Calculated properties

the gas-phase dissociative ionization e⁻ + SiCl3(OPh) → SiCl2(OPh) + Cl⁺ + 2 e⁻ / PBE0-D3(BJ)//ωB97X-D3(BJ) (remark: not checked against measurements) / thermodynamic threshold (T = 0 K): 17.66 eV
gas-phase dissociative electron attachment e⁻ + Mo(iPrCp)2 → Mo(iPrCp)⁻ + iPrCp / B2GP-PLYP-D3(BJ)//ωB97X-D3(BJ) (remark: not checked against measurements) / thermodynamic threshold (T = 0 K): 4.89 eV
the gas-phase ion-pair formation e⁻ + SiHI2 → SiHI⁺ + I⁻ + e⁻ / B2GP-PLYP-D3(BJ)//ωB97X-D3(BJ) (remark: not checked against measurements) / thermodynamic threshold (T = 0 K): 7.70 eV
gas-phase ion-pair formation e⁻ + Ir(MeCp) → Ir⁻ + MeCp⁺ + e⁻ / PBE0-D3(BJ)//ωB97X-D3(BJ) (remark: not checked against measurements; a ground state's spin is unsure) / thermodynamic threshold (T = 0 K): 9.34 eV
the gas-phase dissociative electron attachment e⁻ + SiCl3(NHMe) → SiCl2(NHMe) + Cl⁻ / PBE0-D3(BJ)//ωB97X-D3(BJ) (remark: not checked against measurements) / thermodynamic threshold (T = 0 K): 1.12 eV
electron-impact fragmentation of GeHF2Cl gas into the cation GeF2Cl⁺ and the atomic anion H⁻ / CCSD(T)//ωB97X-D3(BJ) (remark: not checked against measurements) / thermodynamic threshold (T = 0 K): 12.22 eV
gas-phase dissociative ionization e⁻ + Ru(Me-amd)2(CO)2 → Ru(Me-amd)2(CO)⁺ + CO + 2 e⁻, Me-amd: N,N'-dimethylacetamidinato / ωB97M-V//ωB97X-D3(BJ) (remark: not checked against measurements) / thermodynamic threshold (T = 0 K): 8.09 eV
gas-phase dissociative electron attachment e⁻ + SiMeCl2 → SiMeCl⁻ + Cl / CCSD(T)//ωB97X-D3(BJ) (remark: not checked against measurements) / thermodynamic threshold (T = 0 K): 2.46 eV